Computed values

[SevenNet-0 (machine-learned potential)] Ag4GeSe2S2 (P-421m): E_form = -0.10 eV per atom
[PBE] ordered Hf0.5Ti0.5O2 (#7), [010] axis strained uniaxially by +3.6%: calculated lowest direct bandgap = 2.874 eV
[rSCAN] CoAuIn4 intermetallic (#166): density of states within about 0.2 eV of the Fermi energy = 0.556 states/eV per atom
[GFN1-xTB (tight binding)] ordered Ge0.75Si0.25 (#156) (remark: doubtful: the gap is so narrow that the bands may be crossed or inverted): calculated lowest direct bandgap = 0.163 eV
[SevenNet-0 (machine-learned potential)] Ge2InSbTe5 (#8), biaxially strained by +4.5% in the (100) plane, cell otherwise fixed: energy relative to the unstrained structure = 22.80 meV/atom, average in-plane stress (tensile positive) = 2.197 GPa
[r²SCAN] CrFeAs2 (chromium iron arsenide) (#164), +1.5% equibiaxial strain in (0001): density of states within about 0.2 eV of the Fermi energy = 0.972 states/eV per atom, Fermi-surface average of vF = 2.850 10⁵ m/s, spin polarization near the Fermi level = -43.90 %, highest spin moment of any atom = 3.057 Bohr magnetons
[PBEsol] InGa4AlP6 (indium gallium aluminum phosphide) (#146), biaxially strained by +2% in the (0001) plane, cell otherwise fixed: lowest Γ-point phonon frequency excluding acoustic modes (imaginary reported as negative) = 70.66 cm-1
[PET-OMAD-S (machine-learned potential)] TiWMo2Si8 (titanium tungsten molybdenum silicide) (#119): atomic volume = 13.4 A^3/atom